Computed values

[DFT (PBEsol)] Ni₂PtPdCo₂Fe₆ in No. 8: mean interatomic distance between platinum and its 12 nearest neighbouring atoms = 2.570 angstrom, mean interatomic distance between palladium and its 12 nearest neighbouring atoms = 2.569 angstrom
[r2SCAN meta-GGA] Pt₇ZnV in No. 44: mean interatomic distance between platinum and its 12 nearest neighbouring atoms = 2.763 angstrom
[DFT (PBEsol)] Ag₄PtTi₇ in No. 12: mean interatomic distance between platinum and its 12 nearest neighbouring atoms = 2.819 angstrom, mean interatomic distance between titanium and its 12 nearest neighbouring atoms = 2.844 angstrom
[DFT (PBEsol)] Mn₄Pt₃Co₂ in No. 12: mean interatomic distance between platinum and its 12 nearest neighbouring atoms = 2.665 angstrom
[DFT (PBEsol)] Pt₅Cr in No. 8: mean interatomic distance between platinum and its 12 nearest neighbouring atoms = 2.757 angstrom
[r2SCAN meta-GGA] PtIr₅Mo₂ in No. 38: mean interatomic distance between platinum and its 12 nearest neighbouring atoms = 2.747 angstrom
[r2SCAN meta-GGA] Rh₄PtV₃ in No. 38: mean interatomic distance between platinum and its 12 nearest neighbouring atoms = 2.681 angstrom
[r2SCAN meta-GGA] PtPd₄Mn in No. 12 (remark: not the ground state): mean interatomic distance between platinum and its 12 nearest neighbouring atoms = 2.763 angstrom, mean interatomic distance between palladium and its 12 nearest neighbouring atoms = 2.766 angstrom
[r2SCAN meta-GGA] TiPtNi₃Si₃ in No. 35: mean interatomic distance between platinum and its 12 nearest neighbouring atoms = 2.608 angstrom
[r2SCAN meta-GGA] MnPd3Pt2 in C2 (remark: not the ground state): mean interatomic distance between platinum and its 12 nearest neighbouring atoms = 2.767 angstrom, mean interatomic distance between palladium and its 12 nearest neighbouring atoms = 2.769 angstrom
[DFT (PBEsol)] PtCoMn4 in P21/m (remark: doubtful): mean interatomic distance between platinum and its 12 nearest neighbouring atoms = 2.564 angstrom
[DFT (PBEsol)] Co4FePtNi12 in P-1: mean interatomic distance between platinum and its 12 nearest neighbouring atoms = 2.517 angstrom